orthorhombic YWN3 (space group Pmc21, orthorhombic), neutral N vacancy (VN) (site 1 of 3), 30-atom simulation cell, with respect to the elemental phases
functional: DFT-PBEsol
formation energy E_f: 2.41 eV

ScAuO3 (space group Cmmm), neutral Sc-on-Au antisite (site 1 of 2), 30-atom cell, from the pure elements
functional: r2SCAN+D3(BJ)
formation energy E_f: -9.59 eV

trigonal InBi4Se7 (space group P-3m1, trigonal), neutral Bi vacancy (VBi) (site 1 of 2), 36-atom simulation cell, with respect to the elemental phases
functional: r2SCAN+SOC
remark: doubtful: it includes the strain energy of another functional's geometry
formation energy E_f: -0.32 eV

cubic Cr4GeSe8 (space group F-43m, cubic), neutral Se self-interstitial (Se_i), 26-atom simulation cell, with respect to the elemental phases
functional: r2SCAN+rVV10
remark: doubtful: it includes the strain energy of another functional's geometry
formation energy E_f: 1.76 eV

InAl3PAs3 (space group Pm), neutral P interstitial, 32-atom cell, from the pure elements
functional: DFT-r2SCAN
formation energy E_f: 3.16 eV

Fe2Pt4Ni5 (space group C2/m), neutral Ni vacancy (next to 3 Fe, 5 Ni and 4 Pt), 33-atom cell, from the pure elements
functional: DFT-PBEsol
formation energy E_f: 1.68 eV

2H-SnS2 (space group P-3m1), neutral S-on-Sn antisite, 27-atom cell, Sn-rich
functional: MACE-MPA-0+D3(BJ) (machine-learned potential)
formation energy E_f: 3.93 eV

orthorhombic Ti5TaAl6 (space group Cmmm, orthorhombic), neutral Ti vacancy (VTi) (next to 8 Al, 1 Ta and 3 Ti), 36-atom simulation cell, with respect to the elemental phases
functional: r2SCAN+SOC
formation energy E_f: 2.32 eV

Cr2FeGaN (space group P4/mmm), neutral Fe-on-Ga antisite, 30-atom cell, from the pure elements
functional: r2SCAN+rVV10
remark: doubtful: the cells may differ in a second way, such as a distortion that only some of them made, so their differences needn't come from the stated change
formation energy E_f: 0.71 eV

cubic Mn2FeAl (space group F-43m, cubic), neutral Al-on-Mn antisite defect (AlMn) (next to 4 Fe and 4 Mn), 32-atom simulation cell, with respect to the elemental phases
functional: DFT-r2SCAN
formation energy E_f: -1.16 eV

triclinic In7GaP3As5 (space group P1, triclinic), neutral As-on-In antisite defect (AsIn) (site 6 of 7), 32-atom simulation cell, with respect to the elemental phases
functional: DFT-HSE06
remark: doubtful: it includes the strain energy of another functional's geometry
formation energy E_f: 2.25 eV

orthorhombic YAgSeTe (space group Cmm2, orthorhombic), neutral Se-on-Ag antisite defect (SeAg), 32-atom simulation cell, with respect to the elemental phases
functional: DFT-PBEsol
formation energy E_f: 0.90 eV

orthorhombic La2Pd4ZnAl3 (space group C222, orthorhombic), neutral La vacancy (VLa), 30-atom simulation cell, with respect to the elemental phases
functional: SCAN+rVV10
remark: doubtful: it includes the strain energy of another functional's geometry
formation energy E_f: 4.14 eV

trigonal EuCd2Sb2 (space group P-3m1, trigonal), neutral Cd self-interstitial (Cd_i), 30-atom simulation cell, with respect to the elemental phases
functional: SOGGA
remark: doubtful: it includes the strain energy of another functional's geometry
formation energy E_f: 1.11 eV

tetragonal FePt6Pd (space group P4/mmm, tetragonal), neutral Pd-on-Fe antisite defect (PdFe), 32-atom simulation cell, with respect to the elemental phases
functional: DFT-r2SCAN
formation energy E_f: 1.19 eV

triclinic HgZnC4N4Se4 (space group P1, triclinic), neutral N self-interstitial (N_i), 28-atom simulation cell, with respect to the elemental phases
functional: DFT-PBEsol
remark: doubtful: it relaxed to a cell whose proportions differ from the given one's by over 8%
formation energy E_f: 2.80 eV

monoclinic AlB2P2As (space group P21, monoclinic), neutral As-on-P antisite defect (AsP) (next to 4 B), 48-atom simulation cell, with respect to the elemental phases
functional: LAK
remark: doubtful: it includes the strain energy of another functional's geometry
formation energy E_f: 0.45 eV

monoclinic SnGeSe2 (space group P21/c, monoclinic), neutral Ge-on-Se antisite defect (GeSe) (next to 2 Ge and 1 Sn), 32-atom simulation cell, with respect to the elemental phases
functional: rVV10
formation energy E_f: 2.11 eV

rhombohedral Hf5Ga2N3 (space group R-3m, rhombohedral), neutral Ga-on-N antisite defect (GaN) (site 1 of 2), 40-atom simulation cell, with respect to the elemental phases
functional: DFT-PBEsol
formation energy E_f: 6.68 eV

cubic diamond (C), neutral H in an interstitial position (H_i), 54-atom simulation cell, with respect to the elemental phases
functional: DFT (LDA)
remark: doubtful: it includes the strain energy of another functional's geometry
formation energy E_f: 4.74 eV

rhombohedral TaBi6O12 (space group R-3, rhombohedral), neutral Bi self-interstitial (Bi_i), 38-atom simulation cell, with respect to the elemental phases
functional: DFT-HSE06
remark: doubtful: it includes the strain energy of another functional's geometry
formation energy E_f: 0.84 eV

Ga5Al2As4Sb3 (space group P1), neutral As vacancy (site 2 of 4), 42-atom cell, from the pure elements
functional: DFT-r2SCAN
remark: doubtful
formation energy E_f: 3.43 eV

trigonal RbGaBiH (space group P3m1, trigonal), neutral H vacancy (VH), 36-atom simulation cell, with respect to the elemental phases
functional: BEEF-vdW
remark: doubtful: it includes the strain energy of another functional's geometry
formation energy E_f: 0.54 eV

orthorhombic HfFeB4 (space group Cmmm, orthorhombic), neutral Fe-on-B antisite defect (FeB) (site 1 of 3), 24-atom simulation cell, with respect to the elemental phases
functional: DFT-PBEsol
formation energy E_f: 3.13 eV

tetragonal Li2MgCdBi2 (space group P-4m2, tetragonal), neutral Li self-interstitial (Li_i), 24-atom simulation cell, with respect to the elemental phases
functional: r2SCAN+D4
remark: doubtful
formation energy E_f: 0.19 eV

Ga4PAs3 (space group P3m1), neutral As vacancy (site 2 of 6), 48-atom cell, from the pure elements
functional: DFT-r2SCAN
remark: doubtful
formation energy E_f: 3.76 eV

Mg4Ag3 (space group R-3), neutral Mg vacancy (next to 6 Ag and 8 Mg), 28-atom cell, Ag-rich
functional: vdW-DF-cx
remark: doubtful: it includes the strain energy of another functional's geometry
formation energy E_f: -0.02 eV

monoclinic Al3B5N5P3 (space group Cm, monoclinic), neutral Al vacancy (VAl) (site 3 of 3), 32-atom simulation cell, with respect to the elemental phases
functional: vdW-DF2
remark: doubtful: it includes the strain energy of another functional's geometry
formation energy E_f: 4.88 eV

CuFe2Ge2 (space group Pmma), neutral Fe-on-Ge antisite (6-fold site), 30-atom cell, from the pure elements
functional: PET-OMat-S (machine-learned potential)
formation energy E_f: 0.93 eV

hexagonal CaPt3Al2 (space group P6/mmm, hexagonal), neutral Al vacancy (VAl), 36-atom simulation cell, with respect to the elemental phases
functional: DFT-HSE06
remark: doubtful: it includes the strain energy of another functional's geometry
formation energy E_f: 2.73 eV

hexagonal SrPd3Au2 (space group P6/mmm, hexagonal), neutral Au vacancy (VAu), 36-atom simulation cell, with respect to the elemental phases
functional: DFT-r2SCAN
formation energy E_f: 1.38 eV

tetragonal In2GaAlAs4 (space group I-42m, tetragonal), neutral Ga-on-Al antisite defect (GaAl), 40-atom simulation cell, with respect to the elemental phases
functional: DFT-PBEsol
formation energy E_f: 0.28 eV